Calculated properties

* diamond cubic Si (space group #227), zinc–fluorine defect pair (Zn_Si–F_i), charge 0, Cs symmetry, local vibrational mode: the only one, mainly a stretch of Si-F: HSE06 at r2SCAN's lattice harmonic wavenumber (64-site cell, one k-point) 760 cm-1
* hydroxylated α-cristobalite SiO2(101) (single silanols, 4.9 OH/nm²), band of the Si-O stretch of O bonded to Ru and Si (one mode per cell) at the reacting site after the step O-H* + Ru(EtCp)(dmpd) → O-Ru(EtCp)* + Hdmpd (dmpd = 2,4-dimethylpentadienyl), A_cell = 1.6 nm²: r2SCAN+rVV10 (remark: such values missed their lab check in r2SCAN+rVV10; the product may have lower forms) harmonic wavenumber 1014 cm-1, harmonic wavenumber with D in place of H 1014 cm-1